Compound  Symmetry  Case  Functional  Result
Nb<sub>2</sub>Mg<sub>3</sub>O<sub>8</sub>  P2/c  -  PBE0  enthalpy of formation -2.78 eV/atom
CuZn2Au3Si2Te8  P-4  (102) surface  r2SCAN  γ<sub>surf</sub> 0.27 J/m^2
InZnPS  R3m  -  HSE06 with spin-orbit coupling where it matters, over all directions  average electron effective mass 0.17 mₑ
Ta<sub>2</sub>Au<sub>3</sub>Ag<sub>3</sub>Te<sub>8</sub>  R3m  -  r2SCAN+rVV10  density 7.66 g cm⁻³; ΔE vs. competing phases 7 meV atom⁻¹; cohesion energy 3.77 eV/atom
InMg<sub>23</sub>Sr<sub>6</sub>  Fm-3m  (110) face  r2SCAN  γ<sub>surf</sub> 0.69 J/m^2
Cu<sub>4</sub>TlS<sub>3</sub>  P4/mmm  -  r2SCAN  minimum ħω_p over polarizations 1.24 eV; second-largest principal plasma energy ħω_p as a fraction of the largest 1; solar-weighted absorptance of a planar surface 70 %; T<sub>vis</sub> (daylight, 200 nm thick film) 2 %; localized surface plasmon resonance quality factor −ε<sub>1</sub>/ε<sub>2</sub> at 555 nm 0.00; optical reflectivity at a wavelength of 555 nm 31 %
WMn<sub>2</sub>ZnN<sub>4</sub>  I-42m  -  HSE06  enthalpy of formation -0.46 eV/atom
Hf<sub>3</sub>PbO<sub>8</sub>  Immm  -  HSE06  calculated E<sub>gap</sub> 3.10 eV
NiCo<sub>7</sub>Fe<sub>8</sub>  P4/mmm  (108) face  r2SCAN  vacuum work function 4.89 eV
Ti<sub>3</sub>SiC<sub>2</sub> (titanium silicon carbide)  P6<sub>3</sub>/mmc  (10-14) face  r2SCAN  γ<sub>surf</sub> 2.67 J/m^2
NbAlSr<sub>4</sub>O<sub>8</sub>  P2<sub>1</sub>/c  -  r2SCAN+rVV10  density 4.93 g cm⁻³; ΔE vs. competing phases 18 meV atom⁻¹; cohesion energy 6.19 eV/atom
La<sub>6</sub>O<sub>16</sub>  C2/m  -  r2SCAN+rVV10  minimum optical vibrational frequency 45 cm-1
SnRhMn  P6<sub>3</sub>/mmc  (0001) face  r2SCAN  γ<sub>surf</sub> 1.06 J/m^2
Mg<sub>6</sub>LuNaS<sub>8</sub>  Immm  -  Boltzmann equation in r2SCAN  r2SCAN anisotropy ratio (max/min) of the lattice thermal conductivity κ<sub>L</sub> at room temperature 1.1; lowest directional κ<sub>L</sub> at room temperature (r2SCAN) 4.24 W/m·K; mean fractional phonon linewidth ⟨Γ/ω⟩ at room temperature from r²SCAN 2.0 %; average κ<sub>L</sub> at room temperature (BTE, r2SCAN) 4.48 W/m·K
CuBa<sub>2</sub>O<sub>3</sub>  Cmcm  -  r2SCAN+U  V/N 17.0 Å3/atom
InReTi<sub>2</sub>Sc<sub>2</sub>  P4/mmm  (111) face  PBEsol  vacuum work function 3.91 eV